DFT results

DFT (r2SCAN) gives Ag3B5O9 [P212121, orthorhombic] a stiffness matrix element C44 of 39.0 GPa, a stiffness matrix element C55 of 37.1 GPa and a stiffness matrix element C66 of 55.9 GPa.
r2SCAN+rVV10 predicts that Nb2NiS4Se2 [C2/m, monoclinic] has a shear modulus of 23.8 GPa, a Young modulus of 60.8 GPa, a Poisson's ratio ν of 0.28, a ρ of 4.94 g/cm³, a K of 33.9 GPa and a universal anisotropy of 5.7.
hybrid DFT (HSE06) predicts that Na2YCuF8 [P-1] has a calculated band gap Eg of 3.66 eV.
DFT (r2SCAN) gives Ba8CuNi2 [C2/m, monoclinic] an average volume of barium atoms by Bader partitioning of 49.6 Å³, an average volume of nickel atoms by Bader partitioning of 40.5 Å³ and an average volume of copper atoms by Bader partitioning of 48.6 Å³.
DFT (r2SCAN) predicts that Ge3Ni2Y [I4/mmm, tetragonal] has a shear modulus of 61.3 GPa, a Young modulus of 158 GPa, a Poisson's ratio ν of 0.28, a ρ of 7.18 g/cm³, a K of 120 GPa and a universal anisotropy of 0.39.
DFT (r2SCAN) gives Nb3Ta2W3 [Immm, orthorhombic] a g(EF) of 0.79 per eV per atom.
hybrid DFT (HSE06) gives ErPa4O10 [I4/m] (remark: 4f moments left out) a size of the largest magnetic moment inside any protactinium atomic sphere of 0.72 μ_B.
r2SCAN+rVV10 gives (Br5)(AsF6) [C2/c] a mh* (7° from c*) of 1.6 m0, a mh* (7° from a) of 3.1 m0 and a mh* (∥ b) of 4.2 m0.
DFT (r2SCAN) gives Ag7F2S2 [C2/m, monoclinic] a mean atomic volume of 17.4 Å^3/atom.
r2SCAN+rVV10 predicts that La5Ru2Te2 [Cmce, orthorhombic] has a mean atomic volume of 29.2 Å^3/atom.
DFT (r2SCAN) gives Pt2ScSn [Cmcm, orthorhombic] a bare plasma frequency ωpl of 3.97 eV, a root mean square (RMS) electron velocity on the Fermi surface of 6.02 ×10⁵ m/s, a ρλ of 20.2 ×10⁻¹⁶ Ω m², a ħω_p,min of 2.97 eV, a max. plasma freq. of 4.82 eV and a resistivity scaling figure of merit ρλ for the best axis of 13.2 ×10⁻¹⁶ Ω m².
r2SCAN+rVV10 predicts that AgLuTe2 [P-421m, tetragonal] has an average volume of silver atoms by Bader partitioning of 22.4 Å³, an average volume of lutetium atoms by Bader partitioning of 15.7 Å³ and an average volume of tellurium atoms by Bader partitioning of 37.1 Å³.
r2SCAN+rVV10 gives C18H16BrNO2 [P-1, triclinic] a mean atomic volume of 9.7 Å^3/atom.
r2SCAN+rVV10 gives NaH2PO2 [C2/m] an electron m* (∥ b) of 0.62 m0, an electron effective mass at 5° from the normal to the ab plane of 1.1 m0 and a conduction-band effective mass at 5° from the a axis of 5.5 m0.
DFT (r2SCAN) gives MoPdPt [Pmmm, orthorhombic] a shortest Pd–Pd bond length of 2.69 Å, a shortest Pt–Pt bond length of 2.74 Å and a shortest Mo–Mo bond length of 2.75 Å.
r2SCAN with spin–orbit coupling predicts that C7H7NO2S [P21/c, monoclinic] has an energy separation of the spin-split valence bands of 0.00 meV, a valence-band spin-splitting coefficient α of 0.00 eV Å, a magnitude of the conduction-band spin splitting of 0.00 meV and a conduction-band spin-splitting constant α of 0.00 eV Å.
DFT (r2SCAN) gives CaAuInAl [Cmc21] a ΔHf of -0.62 eV/atom.
DFT (r2SCAN) gives O9Se3Te [Cc, monoclinic] an electron DOS effective mass of 3.0 m0, a Nc at 300 K of 1.3e+20 cm⁻³, an energy separation between the two lowest conduction bands of 0.17 eV, an effective hole mass of 18 m0, a density of states effective mass of holes of 13 m0 and an effective density of states for holes at T = 300 K of 1.1e+21 cm⁻³.
r2SCAN+rVV10 gives O2Rb5TeZn [P4/mmm, tetragonal] a magnetization M of 0.09 μB per atom.
hybrid DFT (HSE06) gives Cl6OsRbTl [C2, monoclinic] a calculated band gap Eg of 1.56 eV.
DFT (r2SCAN) predicts that Au2Ge3La2 [Cmcm, orthorhombic] has an interband imaginary permittivity ε″ at 0.5 eV of 47, an interband imaginary permittivity ε″ at 0.75 eV of 35, an interband imaginary permittivity ε″ at 1 eV of 27, an interband imaginary permittivity ε″ at 1.25 eV of 26, an interband imaginary permittivity ε″ at 1.5 eV of 24 and an interband imaginary permittivity ε″ at 2 eV of 24.
DFT (r2SCAN) predicts that Si3V12W [Pmmm, orthorhombic] has a bare plasma frequency ωpl of 2.02 eV, a root mean square (RMS) electron velocity on the Fermi surface of 1.48 ×10⁵ m/s, a ρλ of 19.3 ×10⁻¹⁶ Ω m², a ħω_p,min of 1.98 eV, a max. plasma freq. of 2.05 eV and a resistivity scaling figure of merit ρλ for the best axis of 18.5 ×10⁻¹⁶ Ω m².
r2SCAN+rVV10 predicts that C10H16N10OS2 [P-1, triclinic] has a mean atomic volume of 10.0 Å^3/atom.
DFT (r2SCAN) gives AgMg4Zn [I422, tetragonal] a bare plasma frequency ωpl of 6.52 eV, a root mean square (RMS) electron velocity on the Fermi surface of 10.5 ×10⁵ m/s, a ρλ of 12.8 ×10⁻¹⁶ Ω m², a ħω_p,min of 6.10 eV, a max. plasma freq. of 6.72 eV and a resistivity scaling figure of merit ρλ for the best axis of 12.2 ×10⁻¹⁶ Ω m².
DFT (r2SCAN) predicts that HgK2Sn [Cmcm, orthorhombic] has an a-axis hole effective mass of 0.40 m0, a hole effective mass along the c axis of 0.61 m0 and a mh* (∥ b) of 2.2 m0.
r2SCAN+rVV10 gives Cl6HfTl2 [Fm-3m, cubic] a number of electrons in occupied 6s states per Tl atom of 2.0, an occupied Tl 6s band centre relative to the VBM of -2.53 eV, a number of electrons in occupied 6p states per Tl atom of 0.6, a number of electrons in occupied 5d states per Hf atom of 2.4, a number of electrons in occupied 3p states per Cl atom of 5.4 and an occupied Cl 3p band centre relative to the VBM of -1.42 eV.
DFT (r2SCAN) predicts that Pd4Pt4Zn [I4/mmm, tetragonal] has an unscreened free-electron (Drude) plasma energy of 5.64 eV, a plasmonic quality factor −ε1/ε2 at 633 nm of 0.77, a total solar absorptance of an opaque surface of 26 %, a daylight transmission at 10 nm thickness of 21 %, a hyperbolic window width of 0.00 eV and a ⟨ε2^inter⟩ (800–2500 nm) of 55.
DFT (r2SCAN) predicts that Ag3Hf2 [P4/nmm, tetragonal] (remark: metallic, and in good metals electrons carry most of the heat) has a B/G ratio of 2.51, a vl of 4.07 km s⁻¹, a transverse sound velocity of 2.08 km s⁻¹, a Debye sound velocity vD of 2.33 km s⁻¹, a θ_Debye of 261 K and a minimum phonon thermal conductivity of 0.65 W m-1 K-1.
r2SCAN+U+rVV10 gives F12MnMo2 [P-1, triclinic] a max. atomic-sphere spin moment ms of 4.22 μ_B.
DFT (r2SCAN) gives CaBi2Ta2O9 [C2/m] a ⟨q_Bader⟩(Ca) of 1.65 e, a ⟨q_Bader⟩(Bi) of 1.97 e, a ⟨q_Bader⟩(Ta) of 3.04 e and a ⟨q_Bader⟩(O) of -1.30 e.
DFT (r2SCAN) gives Ba3Bi2O9Y [P-3m1, trigonal] a ⟨q_Bader⟩(Ba) of 1.60 e, a ⟨q_Bader⟩(Y) of 2.21 e, a ⟨q_Bader⟩(Bi) of 2.40 e and a ⟨q_Bader⟩(O) of -1.31 e.
DFT (r2SCAN) predicts that Al2CrPd [P4/mmm, tetragonal] has an optical dielectric constant (real part, 633 nm) of 4.5 and an imaginary dielectric function ε2(633 nm) of 18.